DFT results

When a surface Hf atom (bonded to 5 O, and to 2 Cl of the adsorbate; 0.8 Å below the adsorbate-free surface's top heavy atom) beside intact adsorbed Si2Cl6 on HfO2(001) (monoclinic, clean surface) (surface coverage 0.95 nm⁻²) is calculated with HSE06 ΔSCF on r²SCAN+rVV10 geometries (remark: its lab check passed, but had no case like this; the surface is metastable, as it has a lower form; its calibration, in a metal, may not carry over; at best metastable, as a reacted form is lower; less sure for a transition metal in a compound), the core-level Hf 4f7/2 binding energy (from the vacuum level of the adsorbate-free surface, calibrated to one measured line) is 22.26 eV. When the band of the O-H stretch of hydrogen-bonded OH bonded to two Al (the lower in wavenumber of 2 such; one mode per cell) at the reacting site after the step O-H* + MoOCl4 → O-MoOCl3* + HCl on hydroxyl-terminated α-Al2O3(0001) (15.3 μ-OH/nm²) (supercell cross-section 1.4 nm²) is calculated with r²SCAN+rVV10 (remark: such values missed their lab check in r2SCAN+rVV10; the product may have lower forms), the harmonic wavenumber is 3588 cm-1 and the harmonic wavenumber with D in place of H is 2612 cm-1. When the reaction GeH4(g) + NH2* → NH(GeH3)* + H2(g) (exchange with a surface group; the two bonds swap partners) at a surface In atom on otherwise uncovered (10-10) surface of InN (with an H-terminated N neighbour, 1.61 nm² supercell) is calculated with r²SCAN+rVV10 (remark: the surface rearranged as it relaxed), the zero-point correction to the activation barrier (from an intermediate) is -0.12 eV, the zero-point correction to the transition-state energy (relative to the separated reactants) is -0.09 eV, the zero-point correction to the adsorption energy before reaction is 0.03 eV and the zero-point correction to the reaction energy (from the separated reactants to the separated products) is -0.19 eV. We ran PBEsol ΔSCF on r²SCAN+rVV10 geometries on a surface Ga atom (bonded to H and 3 O; 0.2 Å below the adsorbate-free surface's top heavy atom) beside reacted B2H6 (split into B2H5 (on O) and H (on Ga)) on beta-Ga2O3 (010) (clean surface) (surface coverage 0.73 nm⁻²) (remark: its lab check passed, but had no case like this; the surface is metastable, as it has a lower form; other products may be lower) and found that its core-level Ga 2p3/2 binding-energy shift (relative to the substrate's own line) is -0.34 eV. We ran transition-state theory on r²SCAN+rVV10 on the reaction O-Si(SiCl3)(OH)2* + H2O → O-Si(OH)3* + SiHCl3 (co-reactant's ligand exchange; following O-H* + Si2Cl6 → O-Si(SiCl3)Cl2* + HCl and then O-Si(SiCl3)Cl2* + H2O → O-Si(SiCl3)Cl(OH)* + HCl and then O-Si(SiCl3)Cl(OH)* + H2O → O-Si(SiCl3)(OH)2* + HCl; the grafted Si is bonded to one O of the surface; SiCl3 = trichlorosilyl) on α-cristobalite SiO2(101) with a single-silanol surface concentration of 4.9 × 10¹⁴ cm⁻² (slab area 1.63 nm² per cell) (remark: this method missed its lab check on barriers; a higher saddle may lie on the way) and found that its log10 of the rate constant of crossing the barrier in s⁻¹ (from the adsorbed state, 300 °C) is 1.9 and its log10 of the rate constant of crossing the barrier in s⁻¹ (from the adsorbed state, 400 °C) is 3.3. When cleavage through a sheet of Au on Ir sites in the (111) plane of cubic Ir (iridium) [Fm-3m, #225] (3.91 Au atoms/nm² (1 per 4 primitive surface cells), charge-neutral supercell, cleaved between atomic layers 2.22 Å apart) is calculated with RPBE on rescaled r²SCAN geometries (remark: not checked against measurements), the relaxed work of separation (both faces together) is 3.29 J/m². We ran RPBE on N diffusion along the Σ7 (0001) twist grain boundary in hcp Ru (remark: the same calculation in r2SCAN missed its lab check) and found that its energy of the substitutional N above the most stable state of N there is 1.52 eV and its energy of the interstitial N above the most stable state of N there is 0.00 eV. When the band of the symmetric Ge-B stretch of BH2 bonded to two Ge (one mode per cell) at the reacting site after the step B2H6(g) → BH3* + BH3(g) (at the two atoms of one dimer (bare Ge and bare Ge)) on otherwise hydrogen-covered silicon(001)-2×1 with a top layer of germanium (supercell cross-section 2.4 nm²) is calculated with r²SCAN+rVV10 (remark: not checked against measurements; the product may have lower forms), the infrared intensity (per cell, field normal to the surface) is 0.6 km/mol. When an In atom (bonded to 5 O; 3.73 Å from the defect) at interstitial H (charge +1; as a hydroxyl; nearest metals Zn at 2.4 Å, Zn at 2.4 Å, Zn at 2.7 Å, In at 2.8 Å and Ga at 2.9 Å) in low-density amorphous InGaZnO4 (5.24 g/cm³) is calculated with r²SCAN (remark: not checked against measurements; a learned potential made the glass; includes a lasting rearrangement of the glass; without the cell's charged background, about 0.2 eV higher per unit of positive charge; with the core hole its sign may differ), the initial-state In 1s binding-energy shift (relative to its element's mean in the defect-free film) is 0.23 eV and the initial-state In 1s binding-energy shift (relative to the same atom without the defect) is 0.16 eV. When the Ti-F pair (Ti on Mo's site and F off-centre on a vacant Mo site) in cubic Mo (molybdenum) [Im-3m, #229] (supercell of 108 sites, pair distance 2.06 Å, ideal sites 3.15 Å apart, 4 shared host neighbours, F with 4 neighbouring Mo) is calculated with PBEsol on rescaled r²SCAN geometries (remark: the same calculation in r2SCAN missed its lab check on indium's pairs in Cu and Ag; may include binding to the vacancy beside F), the binding energy (positive if they attract) is 0.331 eV. When a Ti_Mg center in MgO (magnesia) (Q = 0, S = 1, pseudo-C2h symmetry) is calculated with PBEsol on HSE06 geometries, the net spin on all the Mg atoms is 0.10 electrons, the net spin on all the O atoms is 0.30 electrons and the net spin on all the Ti atoms is 1.60 electrons. When a shorted capacitor of tetragonal (P4mm) PbZr0.5Ti0.5O3 (001) between O-ended IrO2(101) electrodes (11 cation planes thick, ending in (Zr,Ti)O2, ordered alloy, rutile IrO2 strained to fit the film, abrupt single-domain model, planes counted from the interface that the polarization points away from) is calculated with r²SCAN+rVV10 (remark: not checked against measurements; the electrode is strained by up to 5.9%; an electrode reconstructed), the out-of-plane polar cation-anion offset in cation plane 1 is 0.33 Å, the out-of-plane polar cation-anion offset in cation plane 2 is 0.68 Å, the out-of-plane polar cation-anion offset in cation plane 3 is 0.27 Å, the out-of-plane polar cation-anion offset in cation plane 4 is 0.31 Å, the out-of-plane polar cation-anion offset in cation plane 5 is 0.25 Å and the out-of-plane polar cation-anion offset in cation plane 6 is 0.33 Å. We ran rev-vdW-DF2 on the reaction H2* + Br* → HBr* + H* on Mo/Si-terminated tetragonal MoSi2(110) (remark: not checked against measurements) and found that its reaction energy (each species adsorbed separately) is 1.39 eV. We ran HSE06 ΔSCF on r²SCAN+rVV10 geometries on a C atom (bonded to 3 H and Al; one of 2 alike) of intact adsorbed AlMe3 on p(2×2) asymmetric-dimer reconstruction of clean Ge(100) (surface coverage 0.78 nm⁻²) (remark: its lab check passed, but had no case like this; at best metastable, as a reacted form is lower) and found that its core-level C 1s binding energy (from the vacuum level of the adsorbate-free surface, calibrated to one measured line) is 288.30 eV. We ran HISS on a Ti_C center in cubic diamond (carbon) (spin state with total moment 1 μB for defect charge +1 and 0 μB for defect charge 0) (remark: such values missed their lab check) and found that its relaxation energy (charge +1, from the geometry of charge 0) is 0.31 eV, its Huang Rhys factor (charge +1, from the geometry of charge 0) is 4.1, its effective phonon energy (charge +1, along the +1/0 configuration coordinate) is 76 meV, its relaxation energy (charge 0, from the geometry of charge +1) is 0.33 eV, its Huang Rhys factor (charge 0, from the geometry of charge +1) is 4.1 and its effective phonon energy (charge 0, along the +1/0 configuration coordinate) is 82 meV. When Si3H8 adsorbed on Ni/Si-terminated NiSi(111) precovered with 8.6 CO per nm² (1.16 nm² cell) is calculated with optB88-vdW//rev-vdW-DF2 (remark: the same calculation in rev-vdW-DF2 missed its lab check on clean surfaces; the surface itself rearranges; an adsorbed state may be short-lived), the change in adsorption energy from the clean surface (positive if weaker) is 0.05 eV. We ran RPBE//rev-vdW-DF2 on adsorbed SiCHCH2 → adsorbed CH2CH + adsorbed Si on θ-CuAl2(101) with Al/Cu termination and found that its activation barrier from the adsorbed reactant is 0.78 eV. We ran HSE06 on r²SCAN geometries on an O atom (bonded to 1 In and 3 Zn at 2.01 to 2.21 Å) in amorphous In-Ga-Zn oxide (In:Ga:Zn = 5:1:6) (defect-free, quenched sample 7) (remark: such values missed their lab check; a learned potential made the glass) and found that its quadrupole coupling C_Q of ¹⁷O is -2.07 MHz. When an isolated La atom dissolved in bond-switching-generated amorphous SiO2 of standard density (defect charge +2, EF at mid-gap, mean over cells (lowest-energy site in each)) is calculated with r²SCAN (remark: not checked against measurements; the glass is a bond-switching model), the solution energy (against bulk La) is -0.78 eV and the solution energy (against a free La atom) is -4.71 eV. We ran r²SCAN on an O atom (bonded to 1 In and 2 Ga; 2.95 Å from the defect) at an O vacancy holding one H (charge -1; as H on metal; the missing O was bonded to 1 In, 1 Ga and 1 Zn; nearest metals Ga at 1.5 Å, In at 1.8 Å, Zn at 2.3 Å, In at 3.4 Å and Ga at 3.6 Å) in amorphous In-Ga-Zn oxide (In:Ga:Zn = 1:4:1) (remark: such values missed their lab check; a learned potential made the glass; metals trap two of the electrons, and in HSE06 such forms are almost never as stable as charge +1) and found that its quadrupole coupling C_Q of ¹⁷O is 4.85 MHz and its field-gradient asymmetry η is 0.20. When an O atom (neighbours Zn at 1.91 Å (which has 4 O), Zn at 1.96 Å (3 O), Zn at 2.03 Å (4 O), In at 2.16 Å (5 O); 2.51 Å from the defect) at an O vacancy (charge 0; the missing O was bonded to 1 In and 3 Zn; nearest metals Zn at 1.7 Å, Zn at 1.7 Å, Zn at 1.7 Å, In at 2.5 Å and In at 3.4 Å) in a-In-Zn-O (cation ratio In:Zn = 1:5) is calculated with HSE06 on r²SCAN geometries (remark: such values missed their lab check; a learned potential made the glass), the quadrupole coupling C_Q of ¹⁷O is 2.06 MHz and the field-gradient asymmetry η is 0.85. When the second transition state in the aqueous oxidation of the In-As bond of In(OH)2(H2O)-AsH2 (a cluster model of InAs) by H2O2 (2 further explicit waters, etchant at 1 mol/L, multistep oxidation; at this point: As-O forms, In-As breaks, O-O breaks and H transfer) is calculated with B3LYP-D4/C-PCM, the In-As distance (bond to the leaving group) is 2.801 Å and the magnitude of the imaginary frequency is 558 cm-1. We ran HSE06 at r²SCAN's lattice on the (V_B + H_i) complex in c-boron nitride (charge -1, C1 symmetry, nearly C3v) and found that its bond length H-N (at the defect) is 1.040 Å and its distance H···N (to the nearest acceptor that the defect's H faces) is 1.926 Å. We ran r²SCAN+rVV10 on the reaction O(surface) + 2 HF(g) → 2 F(surface) + H2O(g) on clean (001) surface of anatase TiO2 with 3.1 O nm⁻² exchanged for F at a ratio of 2 F per O (1.28 nm^2 surface supercell) (remark: not checked against measurements; the starting surface has a lower form) and found that its mean reaction energy (from zero up to this coverage) is -2.50 eV and its mean reaction energy (from 1.6 per nm² up to this coverage) is -2.00 eV.